Formula  Case  Functional  Remark  Charge-state transition level (5+/3+) referenced to the VBM [eV]
kyawthuite (bismuth antimonate)  Bi_i  r²SCAN with HSE06 band edges  further charges may be stable  0.51